When NH3-assisted hydrolysis of the Ge–Si bond in the SiGe cluster model GeH3-SiH3 in aqueous solution (explicit solvation by 3 extra waters, 1 molar etchant, direct channel, not via an adduct) is calculated with r2SCAN-D4/SMD//B3LYP-D4 (remark: this method missed its lab check; no saddle was found, so a constrained structure stands in for it), the G(TS1) − G(separated reactants) at 25 °C (forming Ge–O and breaking Ge–Si with H transfer) is 151.3 kJ/mol.